Calculated properties

Cu2AlBSe4 (I-4, no. 82), (100) facet, 13.4 Å thin film by PET-MAD-S 1.6 (machine-learned potential) => E_surf 0.87 J m⁻²
Li4OBr2 (I4/mmm), (100) surface, 5.8 Å film by WC => computed band-gap energy 3.63 eV